DFT results

AgW3O9F [Cc] by DFT (r2SCAN) -> density-of-states mass of conduction electrons 8.1 m₀, conduction-band effective DOS at 300 K 5.8e+20 per cm³, energy offset of the second conduction band from the first 0.00 eV, hole mass 5.1 m₀, hole DOS mass mdh 10 m₀, effective density of states in the valence band at 300 K 8.1e+20 per cm³
C5H6AgClN4O6 [P-1] by r2SCAN+rVV10 -> density-of-states mass of conduction electrons 11 m₀, conduction-band effective DOS at 300 K 9.6e+20 per cm³, energy offset of the second conduction band from the first 0.21 eV, hole mass 23 m₀, hole DOS mass mdh 13 m₀, effective density of states in the valence band at 300 K 1.2e+21 per cm³
C6H9NO4 [P212121] by r2SCAN+rVV10 -> density-of-states mass of conduction electrons 5.6 m₀, conduction-band effective DOS at 300 K 3.3e+20 per cm³, energy offset of the second conduction band from the first 0.00 eV, hole mass 4.9 m₀, hole DOS mass mdh 6.0 m₀, effective density of states in the valence band at 300 K 3.7e+20 per cm³
ScIn4Cl7 [C2/m] by r2SCAN+rVV10 -> density-of-states mass of conduction electrons 6.3 m₀, conduction-band effective DOS at 300 K 3.9e+20 per cm³, energy offset of the second conduction band from the first 0.00 eV, hole mass 2.3 m₀, hole DOS mass mdh 7.1 m₀, effective density of states in the valence band at 300 K 4.7e+20 per cm³
Mg2ScTaO6 [R3] by DFT (r2SCAN) -> density-of-states mass of conduction electrons 9.4 m₀, conduction-band effective DOS at 300 K 7.2e+20 per cm³, energy offset of the second conduction band from the first 0.05 eV, hole mass 2.7 m₀, hole DOS mass mdh 4.4 m₀, effective density of states in the valence band at 300 K 2.3e+20 per cm³
Sr3YCrO6 [R-3c] by r2SCAN+U -> density-of-states mass of conduction electrons 4.4 m₀, conduction-band effective DOS at 300 K 2.3e+20 per cm³, spacing of the two lowest conduction bands in the spin channel of the CBM 0.17 eV, hole mass 12 m₀, hole DOS mass mdh 15 m₀, effective density of states in the valence band at 300 K 1.5e+21 per cm³
Bi4SiTe7 [P-3m1] by r2SCAN+rVV10 -> density-of-states mass of conduction electrons 1.0 m₀, conduction-band effective DOS at 300 K 2.5e+19 per cm³, energy offset of the second conduction band from the first 0.01 eV, hole mass 0.45 m₀, hole DOS mass mdh 0.77 m₀, effective density of states in the valence band at 300 K 1.7e+19 per cm³
Fe6OF11 [Amm2] by r2SCAN+U -> density-of-states mass of conduction electrons 13 m₀, conduction-band effective DOS at 300 K 1.2e+21 per cm³, spacing of the two lowest conduction bands in the spin channel of the CBM 0.00 eV, E_CBM(opposite spin) − E_CBM 2.19 eV, hole mass 18 m₀, hole DOS mass mdh 9.9 m₀
K3Mo2O6F3 [P6_3/mmc] by DFT (r2SCAN) -> density-of-states mass of conduction electrons 4.7 m₀, conduction-band effective DOS at 300 K 2.5e+20 per cm³, energy offset of the second conduction band from the first 0.00 eV, hole mass 3.9 m₀, hole DOS mass mdh 4.0 m₀, effective density of states in the valence band at 300 K 2e+20 per cm³
Ni2Pd3O8 [C2/m] by r2SCAN+U -> density-of-states mass of conduction electrons 5.6 m₀, conduction-band effective DOS at 300 K 3.3e+20 per cm³, spacing of the two lowest conduction bands in the spin channel of the CBM 0.43 eV, hole mass 3.0 m₀, hole DOS mass mdh 3.1 m₀, effective density of states in the valence band at 300 K 1.4e+20 per cm³
EuLuCuS3 [Cmcm] by DFT (r2SCAN) -> density-of-states mass of conduction electrons 0.98 m₀, conduction-band effective DOS at 300 K 2.4e+19 per cm³, spacing of the two lowest conduction bands in the spin channel of the CBM 0.27 eV, E_CBM(opposite spin) − E_CBM 0.01 eV, hole DOS mass mdh 36 m₀, effective density of states in the valence band at 300 K 5.3e+21 per cm³
FrBiPo2 [R-3m] by r2SCAN+rVV10 -> density-of-states mass of conduction electrons 0.12 m₀, conduction-band effective DOS at 300 K 1.1e+18 per cm³, energy offset of the second conduction band from the first 1.31 eV, hole mass 0.89 m₀, hole DOS mass mdh 4.5 m₀, effective density of states in the valence band at 300 K 2.4e+20 per cm³